Computed values

rev-vdW-DF2//r²SCAN+rVV10 run on Al(NMe2)3 adsorbed on α-quartz SiO2(0001) with 9.7 geminal silanols per nm², coverage 0.70 per nm², reacted: AlC6H20N3 (with H2 from the surface, on O) (remark: the same calculation in r2SCAN+rVV10 missed its lab check; counts from the monomer, though the vapour can be largely dimers; other products may be lower) finished: reactive adsorption energy from the gas (negative if exothermic) = -2.30 eV
rev-vdW-DF2//r²SCAN+rVV10 run on AlMe2(OiPr) adsorbed on Si(100)-(2×1), with one Cl on each dimer atom, coverage 0.85 per nm², reacted: split into AlC4H10OCl (with Cl from the surface, unbound) and CH3 (on Si), 1 Al-C bond opened (remark: not checked against measurements; counts from the monomer, though the vapour can be largely dimers; other products may be lower) finished: reactive adsorption energy from the gas (negative if exothermic) = -1.34 eV
RPBE-D3//r²SCAN+rVV10 run on ZnEt2 adsorbed on Si0.5Ge0.5(100)-(2×1), with one Cl on each dimer atom, coverage 0.82 per nm², reacted: split into ZnC2H5Cl (with Cl from the surface, on Cl) and C2H5 (on Ge), 1 Zn-C bond opened (remark: not checked against measurements; one random arrangement of the alloy; other products may be lower) finished: reactive adsorption energy from the gas (negative if exothermic) = -1.14 eV
ωB97M-V//r²SCAN+rVV10 run on SiH2(NHtBu)2 adsorbed on bare monoclinic HfO2(-111), coverage 0.76 per nm², reacted: split into SiC4H12N (on Hf and O) and C4H10N (on Hf), 1 Si-N bond opened (remark: not checked against measurements; other products may be lower) finished: reactive adsorption energy from the gas (negative if exothermic) = -2.85 eV
RPBE-D3//r²SCAN+rVV10 run on HfCp(NMe2)3 adsorbed on bare rutile TiO2(110), coverage 0.87 per nm², reacted: split into HfC9H17N2 (on O and Ti) and C2H6N (on Ti), 1 Hf-N bond opened (remark: not checked against measurements; depends on the slab's thickness; other products may be lower) finished: reactive adsorption energy from the gas (negative if exothermic) = -2.52 eV
vdW-DF2 run on CH3CH2SH on clean Rh(111), coverage 1.01 per nm², reacted: split into C2H5S (on Rh) and H (on Rh), 1 S-H bond opened (remark: the same calculation in r2SCAN+rVV10 missed its lab check; other products may be lower) finished: reactive adsorption energy from the gas (negative if exothermic) = -1.61 eV
rev-vdW-DF2 run on DEZ adsorbed on the clean Al(111) surface, coverage 0.91 per nm², reacted: split into ZnC2H5 (on Al) and C2H5 (on Al), 1 Zn-C bond opened (remark: the same calculation in r2SCAN+rVV10 missed its lab check; other products may be lower) finished: reactive adsorption energy from the gas (negative if exothermic) = -1.11 eV
RPBE-D3//r²SCAN+rVV10 run on bare m-ZrO2(-111) with adsorbed H2S, coverage 0.75 per nm², reacted: split into SH (on Zr) and H (on O), 1 S-H bond opened (remark: not checked against measurements; other products may be lower) finished: reactive adsorption energy from the gas (negative if exothermic) = -1.15 eV